{"formula": "Nd2MnN2", "sg": "I4/mmm", "case": "double counting: following, bands: r2scan, kelvin: 600", "xc": "r2SCAN+DMFT at 600 K", "resistivity change with the assumed scattering rate scaled by 0.1 [%]": 39, "DMFT power factor in the paramagnetic state at 600 K [μW/(cm K²)]": 1.8, "κ_e(600 K) from paramagnetic DMFT [W/m·K]": 10.1}
{"formula": "Li2CuTaSe4", "sg": "P-42m", "case": "temperature: 300", "xc": "Boltzmann equation in PET-MAD, on a structure that the potential relaxed and DFT didn't", "relative weight of the Wigner coherence term in κ_lat at room temperature (BTE with an ML interatomic potential) [%]": 1.52, "relative contribution of four-phonon processes to the scattering of heat-carrying modes at room temperature, from the Boltzmann transport equation with a machine-learned potential [%]": 27.7, "Λ at κ_cum/κ_L = 0.5 (MLP-based phonon BTE, 300 K) [nm]": 53.7, "aa component of the lattice thermal conductivity tensor at room temperature (phonon Boltzmann equation, ML interatomic potential) [W/m·K]": 2.01, "bb component of the lattice thermal conductivity tensor at room temperature (BTE with MLIP force constants) [W/m·K]": 2.01, "c-axis lattice thermal conductivity at room temperature from the Boltzmann transport equation with a machine-learned potential [W/m·K]": 6.97}
{"formula": "NaLi3Mg2Cd2Bi4", "sg": "P-42m", "xc": "r2SCAN+rVV10", "volume [Å³/atom]": 26.8}
{"formula": "Sr3Cu26O16", "sg": "R32", "xc": "r2SCAN+U", "volume [Å³/atom]": 14.3}
{"formula": "rutile manganese(IV) oxide", "xc": "r2SCAN+U", "volumetric mass density [g/cm^3]": 5.21, "decomposition energy (negative if stable) [meV atom⁻¹]": -71, "experiment": "density = 4.9 g/cm³ (polianite)"}
{"formula": "GdCmCd4", "sg": "P6/mmm", "xc": "r2SCAN", "ΔE_f [eV atom⁻¹]": -0.33}
{"formula": "ScSiSe3", "sg": "R-3", "case": "temperature: 600, bands: hse06, carriers: electrons, doping: 19", "xc": "phonons at Γ and the response to a field (r2SCAN+rVV10)", "static dielectric constant used in AMSET": 11.6, "effective polar optical phonon energy ħω_po [meV]": 36}
{"formula": "TlLa2TaMo2O12", "sg": "P-1", "case": "temperature: 300", "xc": "r2SCAN", "r2SCAN BTE lattice thermal conductivity along c at room temperature [W/m·K]": 0.58}
{"formula": "ZnBe3Se4", "sg": "P-4m2", "xc": "DD-RSH-CAM with spin-orbit coupling", "theoretical energy gap [eV]": 3.73}
{"formula": "Mg4P6N12Te(11-20) surface", "sg": "P63mc", "xc": "r2SCAN", "surface energy [J m⁻²]": 1.29}
{"formula": "ordered Hf0.5Ti0.5N", "sg": "I41/amd", "xc": "PBEsol", "volumetric mass density [g/cm^3]": 10.10, "decomposition energy (negative if stable) [meV atom⁻¹]": 40, "DOS at the Fermi level [per eV per atom]": 0.38}
{"formula": "Li2MgSe2", "sg": "R3m", "xc": "r2SCAN+rVV10", "tensile modulus [GPa]": 42}
{"formula": "Pb3Rh2Se3(01-12) surface", "sg": "R-3", "xc": "r2SCAN+rVV10", "surface energy [J m⁻²]": 0.80}
{"formula": "MnFeSi2", "sg": "P21", "case": "double counting: fixed, bands: r2scan, kelvin: 600", "xc": "r2SCAN+DMFT at 600 K with a fixed double counting", "resistivity change with the assumed scattering rate scaled by 0.1 [%]": 41, "κ_e(600 K) from paramagnetic DMFT [W/m·K]": 5.7}
{"formula": "Na2MgNb4O8", "sg": "P2/m", "xc": "HSE06", "net magnetic moment μ [Bohr magnetons per atom]": 0.00}
{"formula": "LaSeS(11-2) surface", "sg": "P21/c", "xc": "r2SCAN", "surface energy [J m⁻²]": 0.59}
{"formula": "CaMgSn", "sg": "F-43m", "xc": "r2SCAN", "volumetric mass density [g/cm^3]": 3.35, "decomposition energy (negative if stable) [meV atom⁻¹]": 94, "cohesive energy [eV atom⁻¹]": 2.91}
{"formula": "CuCdAuSiTe4", "sg": "Pc", "xc": "phonons at Γ and the response to a field (r2SCAN+rVV10)", "static dielectric constant used in AMSET": 13.4, "effective polar optical phonon energy ħω_po [meV]": 14}
{"formula": "TiGeTe", "sg": "P4/nmm", "xc": "r2SCAN+rVV10", "volumetric mass density [g/cm^3]": 7.14, "cohesive energy [eV atom⁻¹]": 4.46, "DOS at the Fermi level [per eV per atom]": 0.267}
{"formula": "Sn2GeTe3", "sg": "P3m1", "case": "temperature: 600, bands: hse06, carriers: electrons, doping: 19", "xc": "perturbation theory (r2SCAN)", "ε_∞ used in AMSET": 42.2}
{"formula": "NaGaSb4", "sg": "Pnma", "case": "temperature: 600, bands: hse06, carriers: electrons, doping: 19", "xc": "AMSET without the carriers' screening of phonons (r2SCAN's bands fitted to HSE06's, with spin-orbit coupling)", "μ_n at 600 K from AMSET [cm2/V·s]": 71, "μ_e (AMSET, 600 K, second-best axis) [cm2/V·s]": 90, "ratio of POP to total scattering rate for electrons in the pristine crystal at T = 600 K [%]": 87, "electron POP scattering rate at 600 K (undoped crystal) [per ps]": 53.5, "μ_n from AMSET at 600 K and 10¹⁹ electrons/cm³ [cm2/V·s]": 59, "electrical conductivity at an electron concentration of 10¹⁹ cm⁻³ and 600 K (AMSET) [S/cm]": 94}
{"formula": "Mg2HgSe3", "sg": "P3m1", "case": "bands: hse06, direction: fastest, kelvin: 300, field: 100, length: 50", "xc": "ensemble Monte Carlo (on r2SCAN's valleys corrected by HSE06)", "peak electron drift velocity [10⁷ cm/s]": 1.86, "field E at which electron v_d reaches 90% of v_max [kV/cm]": 31, "mean electron velocity over the first 50 nm of travel (E = 100 kV/cm) [10⁷ cm/s]": 3.06, "longitudinal electron mobility (∥ E, Monte Carlo) [cm2/V·s]": 660}
{"formula": "CaAgO2", "sg": "Cmce", "xc": "r2SCAN", "ΔE_f [eV atom⁻¹]": -1.74}
{"formula": "ZnGa2SnP4", "sg": "I-42m", "xc": "r2SCAN", "ΔE_f [eV atom⁻¹]": -0.39}
{"formula": "K6Ca4Mn10Sn3Sb7", "sg": "P4mm", "xc": "PBEsol", "ΔE_f [eV atom⁻¹]": -0.20}
{"formula": "mitrofanovite Pt3Te4", "xc": "r2SCAN", "current spin polarisation (positive for majority spin) [%]": 0.00, "minimum plasma energy ħω_p over all directions [eV]": 3.36, "maximum directional plasma frequency ω_p,max [eV]": 5.31, "ρλ product [10⁻¹⁶ Ω m²]": 18.5, "best-axis ρλ product [10⁻¹⁶ Ω m²]": 14.8, "ρ × λ (worst-case axis) [10⁻¹⁶ Ω m²]": 36.2}
{"formula": "LiGaTiGeO6", "sg": "Cm", "xc": "r2SCAN", "theoretical energy gap [eV]": 2.97}
{"formula": "NaW(O2)F5", "sg": "Fmm2", "xc": "BSE on r2SCAN", "O K-edge linear dichroism [Mb]": 15.21, "BSE core-exciton binding energy of the first O K-edge peak [eV]": 4.4}
{"formula": "Tl3InTe4", "sg": "I-42m", "case": "temperature: 600, bands: hse06, carriers: electrons, doping: 19", "xc": "strained cells' levels (r2SCAN, without spin-orbit coupling)", "electron deformation potential [eV]": 1.0}
{"formula": "Cu4MgNb2Te8", "sg": "C222", "case": "temperature: 600, bands: hse06, carriers: holes, doping: 19", "xc": "strained cells' levels (r2SCAN, without spin-orbit coupling)", "valence-band deformation potential [eV]": 0.9}
{"formula": "AgScTe2", "sg": "R3m", "case": "temperature: 900, bands: hse06, carriers: electrons, doping: 19", "xc": "perturbation theory (r2SCAN)", "ε_∞ used in AMSET": 10.5}
{"formula": "Hf4TeO11", "sg": "P-1", "case": "temperature: 300", "xc": "Boltzmann equation in PET-MAD, on a structure that the potential relaxed and DFT didn't", "relative weight of the Wigner coherence term in κ_lat at room temperature (BTE with an ML interatomic potential) [%]": 11.09, "relative contribution of four-phonon processes to the scattering of heat-carrying modes at room temperature, from the Boltzmann transport equation with a machine-learned potential [%]": 7.9, "Λ at κ_cum/κ_L = 0.5 (MLP-based phonon BTE, 300 K) [nm]": 27.6, "aa component of the lattice thermal conductivity tensor at room temperature (phonon Boltzmann equation, ML interatomic potential) [W/m·K]": 3.32, "bb component of the lattice thermal conductivity tensor at room temperature (BTE with MLIP force constants) [W/m·K]": 7.28, "c-axis lattice thermal conductivity at room temperature from the Boltzmann transport equation with a machine-learned potential [W/m·K]": 3.08}